## SrCuSn<sub>2</sub> in Cmcm
DFT-r2SCAN results
reflectance (450 nm): 45 %
reflectance (550 nm): 50 %
reflectance (633 nm): 49 %
reflectance (650 nm): 49 %

## InSn<sub>4</sub> in Immm
DFT-r2SCAN results
reflectance (450 nm): 86 %
reflectance (550 nm): 85 %
reflectance (633 nm): 83 %
reflectance (650 nm): 82 %

## LaCuAsF in P4/nmm
DFT-r2SCAN results
reflectance (450 nm): 49 %
reflectance (550 nm): 42 %
reflectance (633 nm): 41 %
reflectance (650 nm): 42 %

## clathrate-I Na<sub>4</sub>Si<sub>23</sub>
DFT-r2SCAN results
reflectance (450 nm): 41 %
reflectance (550 nm): 35 %
reflectance (633 nm): 27 %
reflectance (650 nm): 26 %